Calculated properties

* In-Ga-Zn oxide (amorphous, 2:3:1 metal atomic ratio), In atom (neighbours O at 2.16, 2.17, 2.20, 2.24, 2.37 and 2.46 Å; nearest metal In at 3.08 Å; 5.22 Å from the defect) at an O vacancy (charge +1; the missing O was bonded to 2 In and 2 Ga; nearest metals Ga at 1.9 Å, In at 2.0 Å, In at 2.6 Å, Ga at 2.7 Å and Zn at 3.0 Å): r2SCAN (remark: not checked against measurements; a learned potential made the glass; this method's Ga and In couplings were 30 to 70% too small in two measured radicals; the isotropic part lacks core polarization; this form is never the stable one in HSE06) isotropic ¹¹⁵In hyperfine coupling 36.0 MHz, principal ¹¹⁵In hyperfine value (smallest in size) 35.3 MHz, principal ¹¹⁵In hyperfine value (middle in size) 35.4 MHz, principal ¹¹⁵In hyperfine value (largest in size) 37.5 MHz